Simulation summary

vdW-DF run on Sr4RuGaO8 (Cmmm), point defect Na_Sr (site 2 of 2), 25% Na (remark: not the ground state) finished: net magnetic moment of the simulation cell (spin only) = 2 μ_B, highest spin moment of any atom = 1.218 μ_B
hybrid DFT (HSE06) run on Ag3InTiSe4 (P-43m), neutral Ag-on-Ti antisite, 36-atom cell, from the pure elements (remark: doubtful: it includes the strain energy of another functional's geometry) finished: defect formation enthalpy ΔHf = 4.99 eV
DFT-PBEsol run on In2Ga2TeS3 (Fmm2) finished: frequency of the highest optical mode at Γ in the computed cell = 363.8 1/cm
DFT (r2SCAN) run on Cd3Zn2SeTe4 (Imm2), (010) face, 8.8 Å film finished: electron affinity (EA) = 3.81 eV
DFT (LDA) run on Ti3Mo2Pt (P4/mmm), (110) face, 6.7 Å film (remark: doubtful: it includes the strain energy of another functional's geometry) finished: γ_surf = 2.66 J m⁻²
WC run on SrLaAgSTe2 (Cmcm), (010) surface, 14.4 Å film finished: ionization potential (IP) = 3.60 eV
DFT-PBEsol run on BaCaAu2As2 (P-3m1), point defect V_Au^0, 24-atom cell, from the pure elements (remark: doubtful) finished: defect formation enthalpy ΔHf = 0.87 eV
hybrid DFT (HSE06) run on ordered Zr0.25Ti0.75Au (P4mm) finished: near-Fermi-level density of states (DOS, window half-width ≈ 0.4 eV) = 0.410 states/eV per atom
r2SCAN+SOC run on NbW6Mo5 (Immm) finished: near-Fermi-level density of states (DOS, window half-width ≈ 0.4 eV) = 0.433 states/eV per atom
hybrid DFT (HSE06) run on La2Rh4ZnGa3 (P-4m2) finished: near-Fermi-level density of states (DOS, window half-width ≈ 0.4 eV) = 0.380 states/eV per atom
r2SCAN+D3(BJ) run on In2Sb2Se3Te3 (P1) finished: near-Fermi-level density of states (DOS, window half-width ≈ 0.2 eV) = 0.238 states/eV per atom
MACE-MPA-0 (machine-learned potential) run on Y3PtPd2In3 (P-62m) finished: bulk modulus K = 89 GPa
hybrid DFT (HSE06) run on VAl12 (Im-3), (001) face, 11.3 Å film (remark: doubtful: the cells may be in different spin or electronic states, so their differences needn't come from the stated change) finished: electron work function = 4.12 eV
r2SCAN+D3(BJ) run on ordered HfS0.2Se1.8 (Cm) finished: formation energy per atom = -1.60 eV/atom
DFT (r2SCAN) run on Ti4Co2Al5 (P2/m) finished: theoretical band gap = 0.00 eV
DFT-PBEsol run on ScCu2Si (Cmcm), point defect Sn_Si, 1 in 8 finished: substitution energy E_sub = 0.89 eV